the study of adsorption in BEEF-vdW (on RPBE's structures) predicts that the BaAu2Zn3(0 0 1) surface [#12] has a spread of the adsorption energy of OH over BEEF-vdW's ensemble of 0.34 eV, a spread of the adsorption energy of Cl over BEEF-vdW's ensemble of 0.28 eV and a spread of the adsorption energy of Cl less that of OH over BEEF-vdW's ensemble of 0.10 eV. the study of adsorption in BEEF-vdW (on RPBE's structures) gives the (103) surface of ThCu2Ge2 [I4/mmm] a spread of the adsorption energy of OH over BEEF-vdW's ensemble of 0.25 eV, a spread of the adsorption energy of Cl over BEEF-vdW's ensemble of 0.20 eV and a spread of the adsorption energy of Cl less that of OH over BEEF-vdW's ensemble of 0.07 eV. the study of adsorption in BEEF-vdW (on RPBE's structures) predicts that the LiHf2Re(1 1 0) surface [#225] (slab: large) has a spread of the adsorption energy of OH over BEEF-vdW's ensemble of 0.27 eV. the study of adsorption in BEEF-vdW (on RPBE's structures) gives the Pd6CuGa2(3 0 1) surface [#136] a spread of the adsorption energy of OH over BEEF-vdW's ensemble of 0.20 eV, a spread of the adsorption energy of OOH over BEEF-vdW's ensemble of 0.31 eV and a spread of the adsorption energy of OH less that of OOH over BEEF-vdW's ensemble of 0.17 eV. the study of adsorption in BEEF-vdW (on RPBE's structures) gives the ScNi3Si2(1 1 -3) surface [#12] a spread of the adsorption energy of OH over BEEF-vdW's ensemble of 0.22 eV, a spread of the adsorption energy of Cl over BEEF-vdW's ensemble of 0.16 eV and a spread of the adsorption energy of Cl less that of OH over BEEF-vdW's ensemble of 0.11 eV. the study of adsorption in BEEF-vdW (on RPBE's structures) gives the Ti2CN(1 0 1) surface [#123] (slab: large) a spread of the adsorption energy of OH over BEEF-vdW's ensemble of 0.21 eV.